{"formula": "orthorhombic Y5Ru2Ga", "sg": "Fmmm", "case": "In-for-Ga substitution, 1 out of 4", "xc": "DFT (r2SCAN)", "ΔE_sub [eV]": 0.00}
{"formula": "monoclinic WMoVSe6", "sg": "Cm", "xc": "BEEF-vdW", "remark": "doubtful: it includes the strain energy of another functional's geometry", "enthalpy of formation [eV/atom]": -0.57}
{"formula": "orthorhombic ordered Rb0.5K0.5CO", "sg": "Cmcm", "xc": "WC", "effective mass of electrons [m_0]": 0.64}
{"formula": "hexagonal SrAs", "sg": "P-6m2", "case": "neutral vacant Sr site (site 1 of 2), supercell of 32 atoms, under arsenic-rich conditions", "xc": "DFT-PBEsol", "E_f [eV]": 1.87}
{"formula": "(001)-oriented orthorhombic BaCdO2 surface", "sg": "Pnma", "case": "6.0 Å thin film", "xc": "hybrid DFT (HSE06)", "surface energy σ [J/m^2]": 0.72}
{"formula": "BaPdCuGa2", "sg": "P4/nmm", "xc": "v2-sregTM", "average DOS within approximately ±0.2 eV of the Fermi level [states/eV per atom]": 0.500}
{"formula": "KNaLaNbO5", "sg": "P4/nmm", "case": "(100) surface, 8.6 Å film", "xc": "r²SCAN+rVV10", "surface energy σ [J/m^2]": 1.07}
{"formula": "(11-20)-oriented trigonal MnCu3Al6 surface", "sg": "P3m1", "case": "8.2 Å thin film", "xc": "DFT-PBEsol", "average DOS within approximately ±0.2 eV of the Fermi level [states/eV per atom]": 0.463, "largest on-site spin moment [Bohr magnetons]": 3.009}
{"formula": "TaTi5Fe2", "sg": "P-4m2", "xc": "r²SCAN-L", "remark": "doubtful: it includes the strain energy of another functional's geometry", "enthalpy of formation [eV/atom]": 0.02}
{"formula": "(110)-oriented tetragonal HfTiAuCu surface", "sg": "P4mm", "case": "11.6 Å thin film", "xc": "DFT-PBEsol", "average DOS within approximately ±0.2 eV of the Fermi level [states/eV per atom]": 0.715}
{"formula": "(100)-oriented orthorhombic Na2PdSe2 surface", "sg": "Cmc2_1", "case": "7.4 Å thin film", "xc": "hybrid DFT (HSE06)", "electron affinity (EA) [eV]": 3.03}
{"formula": "(100)-oriented triclinic Ca2MoN3 surface", "sg": "P-1", "case": "9.8 Å thin film", "xc": "DFT (r2SCAN)", "electron affinity (EA) [eV]": 1.73}